Calculated properties

According to HSE06 on r2SCAN geometries, an O atom (bonded to 1 In, 1 Ga and 1 Zn at 1.87 to 2.13 Å) in a-InGaZnO (In:Ga:Zn = 2:1:1) (sample 1, generated by quenching, no defect introduced) (remark: such values missed their lab check; a learned potential made the glass) has a ¹⁷O QCC (C_Q) of 5.07 MHz. According to rev-vdW-DF2, H<sub>2</sub> adsorbed on O-precovered Mo(110) with 8.0 O atoms per nm² (cell cross-section 1.12 nm^2) has a H–H bond length in the adsorbate of 0.75 Å. According to rev-vdW-DF2, the surface reaction NH<sub>2</sub>N_ads → NH<sub>2</sub>_ads + N_ads on single-crystal Rh(211) (remark: this method missed its lab check) has a forward activation barrier from the adsorbed reactant of 0.39 eV. According to rev-vdW-DF2, MoO2Br2 adsorbed on Si-terminated Mo3Si(110) has an adsorption-induced change in zero-point energy of 0.02 eV, a total net Bader charge summed over the adsorbate atoms of -2.66 e, a ΔΦ (after minus before adsorption) at one adsorbate per 1.35 nm² of 0.41 eV and a largest harmonic frequency of the adsorbed species of 623 cm⁻¹. At the r2SCAN molecular dynamics level, the recoil ejection of SiCl from the surface of Si(100)-(2×1):H surface (one H per dimer atom) after substitution of Cl for H at 3.4 sites/nm² (1.18 nm² cell, 0 K, one simulation of a 10.13 eV kick along the outward normal to the whole SiCl unit, which is anchored by 3 Si-Si bonds and whose Si sits 1.96 Å below the top atom) shows a kinetic energy of SiCl along the surface normal at t = 9.46 fs of 9.13 eV, a kinetic energy of SiCl along the surface normal at t = 19.61 fs of 6.96 eV, a kinetic energy of SiCl along the surface normal at t = 32.69 fs of 4.42 eV, a kinetic energy of SiCl along the surface normal at t = 47.8 fs of 3.02 eV, a kinetic energy of SiCl along the surface normal at t = 65.4 fs of 2.20 eV and a kinetic energy of SiCl along the surface normal at t = 85.2 fs of 1.51 eV. At the HSE level, Sb on S's site in zinc-blende CdS (space group F-43m) (remark: a further charge may be stable; not checked against measurements) shows a lowest thermodynamically stable charge state of -1 e. According to PBE0-D4//rev-vdW-DF2, solid Ga(dmap)2(Me) (molecular crystal, space group P-1, 2 formula units per primitive cell) (remark: the same calculation in rev-vdW-DF2 missed its lab check on differences between like compounds; melting and decomposition are ignored; this method overstates metal-organics' vapor pressures, on average over tenfold) has a log10 VP (Pa, 25 °C) of 0.8, a log10 VP (Pa, 50 °C) of 2.1, a log10 VP (Pa, 100 °C) of 4.0, a log10 VP (Pa, 150 °C) of 5.5 and a subl. temp. (VP = 1 mmHg) of 324 K. At the r²SCAN level, interstitial H atom in the vicinity of the a-Al<sub>2</sub>O<sub>3</sub>/a-SiO<sub>2</sub> interface (amorphous Al<sub>2</sub>O<sub>3</sub> layer, 2.1 Å away from interface 1, bonded to 1 oxygen when the charge is +1 and to 2 aluminum when it is -1) (remark: one site in one model; its depth differs with its charge; the same calculation in HSE06 missed its lab check) shows a defect effective U parameter centered on charge state 0 of -2.66 eV. According to r2SCAN+rVV10, the reaction Hf(NMe2)4 → HfC8H24N4(H)* (in which the surface's O-H bond parts, with what it took from the surface in brackets; Hf(NMe2)4 = tetrakis(dimethylamido)hafnium) at a full inhibitor layer of acetylacetone (enol) (bound by Hacac + OH* → C5H7O2* + H2O; 3.3 per nm²), less one molecule per cell, on amorphous HfO<sub>2</sub> surface bearing 6.7 OH groups per nm² (simulation cell cross-section 1.19 nm²) (remark: not checked against measurements; one patch of a glass that a learned potential made) has an E(adsorbed products) − E(separated reactants) of -0.76 eV. According to rev-vdW-DF2, the reaction CH3NH2* → CH3NH* + H* on Si-terminated ZrSi2(021) (axes c < a < b) (remark: this method missed its lab check) has a forward activation barrier from the adsorbed reactant of 0.69 eV and an E<sub>TS</sub> − E(gas-phase reactant) of -0.38 eV. According to PBE0-D3(BJ) on r2SCAN+rVV10 geometries, one He atom in amorphous carbon hydrogenated to 36 at.% H (model composition C<sub>96</sub>H<sub>54</sub>) (bottleneck of one simulation box, all-C ring of size 26, nearest atom of the unperturbed glass 1.47 Å from the center, minimum guest–host separation r(He···H) = 1.81 Å) (remark: not checked against measurements; the glass is a bond-switching model) has an activation energy for permeation, from the gas phase to the top of the easiest path through the glass of 0.51 eV and a percolation barrier for diffusion through the glass, measured from the deepest site of 0.55 eV. At the r²SCAN level, a Ga atom (bonded to 4 O; 3.96 Å from the defect) at an O vacancy holding one H (charge -1; as H on metal; the missing O was bonded to 1 Ga and 3 Zn; nearest metals Zn at 1.4 Å, Zn at 1.4 Å, Zn at 1.6 Å, Zn at 3.4 Å and Zn at 3.4 Å) in a-InGaZnO (In:Ga:Zn = 1:3:6) (remark: such values missed their lab check; a learned potential made the glass; metals trap two of the electrons, and in HSE06 such forms are almost never as stable as charge +1) shows a ⁷¹Ga quadrupolar coupling constant C_Q of -21.0 MHz and a quadrupolar asymmetry parameter η<sub>Q</sub> of 0.39.